First-principles data

crystal & space group & case & theory & remark & work function Φ [eV] \\
\hline
YScAsTe & R3m & (11-20) surface, 8.0 Å film & LDA & - & 3.78 \\
KOsOBr$_{4}$ & - & Na-on-K substitution in a sheet, 1 out of 4 & GGA-PBEsol & doubtful & 6.26 \\
Y$_{2}$AuSi$_{2}$ & - & (100)-oriented slab, slab thickness of about 10 Å, surface indexed in the ordered cell & BLYP & - & 2.43 \\
HfPdSi & Pnma & (001) face, t$_{film}$ = 3.8 Å & r²SCAN & - & 3.55 \\
Ru6Pt & R-3m & (0001) surface, 15.4 Å film & SCAN+rVV10 & - & 5.20 \\
Ti$_{2}$TaRu$_{6}$Al$_{3}$ & P$\bar{3}$m1 & (10$\bar{1}$0) face, t$_{film}$ = 7.4 Å & GGA-PBEsol & - & 4.22 \\
Sr2Ni3 & Cmce & (110) surface, 6.7 Å film & rev-vdW-DF2 & - & 3.02 \\
Ca$_{3}$Mg$_{2}$In$_{3}$ & Immm & (100) face, t$_{film}$ = 11.7 Å & r²SCAN & - & 3.54 \\
Ru$_{3}$Ir & P6$_{3}$/mmc & (0001) face, t$_{film}$ = 8.6 Å & HSE & - & 5.17 \\
Pd$_{2}$P & Fm$\bar{3}$m & (311) face, t$_{film}$ = 8.5 Å & HSE & - & 4.85 \\
ZrW4Mo5 & P4/mmm & (101) surface, 9.3 Å film & r²SCAN & - & 3.95 \\
CaY$_{2}$O$_{2}$ & I4/mmm & (100) face, t$_{film}$ = 5.8 Å & r²SCAN+D3(BJ) & - & 2.48 \\
ScZrRh$_{2}$ & Fm$\bar{3}$m & (110) face, t$_{film}$ = 11.4 Å & TM & - & 4.09 \\
Na2HfI6 & - & neutral Na vacancy in a sheet, 36-atom cell & optB88-vdW & - & 6.51 \\
LaY$_{4}$P$_{5}$ & Immm & (010) face, t$_{film}$ = 11.4 Å & GGA-PBEsol & - & 3.92 \\
Hf$_{2}$Ta$_{2}$C$_{3}$ & C2/m & (001) face, t$_{film}$ = 10.6 Å & r²SCAN+SOC & - & 3.92 \\
cobalt phosphoselenide & P2$_{1}$/c & (100) face, t$_{film}$ = 5.5 Å & r²SCAN+rVV10 & - & 4.95 \\
Ti3W4 & - & (0001) film, about 13 Å thick ({111} on the underlying cubic axes) & GGA-PBEsol & - & 4.62 \\
NiAuSnSb & P3m1 & (11-20) surface, 4.1 Å film & r²SCAN & doubtful & 4.38 \\
Zr$_{6}$Ga$_{2}$Al & - & (10$\bar{1}$0)-oriented slab, around 13 Å in thickness, indices relative to the ordered structure's axes, outermost Ga exchanged for Si & N12 & - & 3.31 \\
ordered LaGa$_{0.8}$Al$_{0.2}$ & P4/mmm & (101) face, t$_{film}$ = 10.9 Å & r²SCAN+SOC & - & 3.18 \\
W$_{2}$Ga$_{2}$Al$_{7}$ & C2/m & (010) face, t$_{film}$ = 12.2 Å & HISS+SOC & - & 4.03 \\
Y3RhGa3Sn2 & - & (10-10) film, about 12 Å thick (on the ordered crystal's own axes), with Ge for the outermost Sn & optB86b-vdW & - & 3.34 \\
Ti$_{4}$BiN$_{2}$S & P$\bar{6}$m2 & (11$\bar{2}$0) face, t$_{film}$ = 8.0 Å & WC & - & 3.55 \\